Cl4 Li1 Mn1 (P-1, #2) by HSE06 → maximum absolute site-projected moment within Mn spheres 3.74 μB
C₂H₈CuMoN₂O₄ (P2₁/c, #14) by HSE06 → maximum absolute site-projected moment within Cu spheres 0.73 μB